{"formula": "amorphous SiO₂ with 4.1×10¹⁴ OH/cm²", "case": "trimethylaluminium adsorbed, 1.45 nm² cell", "xc": "transition-state theory on HSE06-D3(BJ)//r2SCAN+rVV10", "remark": "not checked against measurements; one patch of a glass that a learned potential made; the slab has a lower form", "Arrhenius activation energy of molecular desorption at 250 °C [eV]": 1.01, "log10 k_des (k_des in s⁻¹) for desorption of the intact molecule at 150 °C": 6.2, "log10 k_des (k_des in s⁻¹) for desorption of the intact molecule at 250 °C": 8.5, "log10 k_des (k_des in s⁻¹) for desorption of the intact molecule at 350 °C": 10.0, "log10 k_des (k_des in s⁻¹) for desorption of the intact molecule at 450 °C": 11.1}
{"formula": "amorphous Si₃N₄, surface groups: 4.3 NH₂/nm² + 4.3 NH/nm²", "case": "HfCl4 adsorbed on a full inhibitor layer of 1,2-ethanedithiol (bound by ethanedithiol + NH2* → C2H5S2* + NH3; 3.4 per nm²), 1.16 nm² cell", "xc": "transition-state theory on r2SCAN+rVV10", "remark": "not checked against measurements; one patch of a glass that a learned potential made; the reference layer relaxed to a lower form; the slab has a lower form; with estimated vibrations", "Arrhenius activation energy of molecular desorption at 250 °C [eV]": 1.17, "log10 of the pre-exponential factor for molecular desorption in s⁻¹ at 250 °C": 17.4, "log10 k_des (k_des in s⁻¹) for desorption of the intact molecule at 150 °C": 3.4, "log10 k_des (k_des in s⁻¹) for desorption of the intact molecule at 250 °C": 6.1, "log10 k_des (k_des in s⁻¹) for desorption of the intact molecule at 350 °C": 7.9}